[r²SCAN] Nb5Zr (space group Cmmm, orthorhombic), (110) surface plane, top layer a half layer of Zr, then Nb: Δz of surface Zr (positive away from the slab center) = -0.19 Å
[r²SCAN] NaBC4O8 (space group Cmcm, orthorhombic), (101) surface plane, top layer 2 O, then 2 O and 2 C: Δz of surface O (positive away from the slab center) = 0.03 Å
[r²SCAN] Cr4ZnCuSe8 (space group F-43m, cubic), (110) surface plane, top layer a half layer of Se, then a half layer of Cr, a half layer of Se and CuZnCr2Se4: Δz of surface Se (positive away from the slab center) = 0.09 Å
[r2SCAN+rVV10] GaAgSe2 (space group Pmn21, orthorhombic), (010) surface plane, top layer Se, then Ag: Δz of surface Se (positive away from the slab center) = 0.16 Å